DFT results

Ag₄Li₂Te₃ (space group P2/c, No. 13) / r²SCAN+D4 / shear modulus 14 GPa / Young's modulus 38 GPa
CaCO3 (space group Cc) / r2SCAN / net moment 0.0 μB/atom
Bi₂La₃Te₃ (space group P4/nmm, No. 129) / PBEsol / shear modulus 29 GPa / Young's modulus 74 GPa
SnRb₄O₄ (space group P2₁2₁2₁, No. 19) / r2SCAN / Debye mean of the sound speeds 1.88 km/s / highest sound speed in any direction 3.45 km/s / lowest sound speed in any direction 1.47 km/s / acoustic impedance of a polycrystal 13.7 MRayl / least lattice thermal conductivity at 300 K by Cahill's model 0.44 W/(m K)